Within TASK, an O vacancy near the interface of amorphous Al2O3 on amorphous SiO2 (3.1 Å into the amorphous SiO2 from interface 1, at a site bonded to 2 Si) (remark: one site in one model; a metastable level in HSE06; includes a wider rearrangement of the stack; the same calculation in HSE06 missed its lab check) is found to have a thermodynamic transition level ε(+2/+1) relative to the valence band maximum of amorphous Al2O3 of 1.99 eV and a thermodynamic transition level ε(+1/0) relative to the valence band maximum of amorphous Al2O3 of 0.59 eV.